crystal; symmetry; system; method; result
AuNi7; No. 225; -; PET-OMat-S (machine-learned potential); "modulus of rigidity (Hill average) 78.05 GPa; isotropic Young's modulus in the Voigt–Reuss–Hill (VRH) scheme 206.1 GPa; single-crystal elastic constant C11 254.8 GPa; single-crystal elastic constant C12 159.3 GPa; single-crystal elastic constant C44 108.5 GPa; νH 0.320"
ZrVSn; No. 129; -; r2SCAN meta-GGA; "electronic density of states near the Fermi level (within about 0.2 eV) 0.497 states/eV per atom; Drude ħω_p (rms average over x, y and z) 3.400 eV; intraband plasma energy for polarisation parallel to the basal plane 3.792 eV; Drude ħω_p (c-axis component) 2.432 eV; ρ × λ (directional average) 18.51 10⁻¹⁶ Ω m²; ρλ perpendicular to the c-axis 15.22 10⁻¹⁶ Ω m²"
TiNb2Mo3; No. 65; -; HSEsol; theoretical bandgap 0.00 eV
In4Co4BiSb3; No. 215; uniaxial strain ∥ [110]: +2%, transverse dimensions constant; r2SCAN meta-GGA; theoretical bandgap 0.00 eV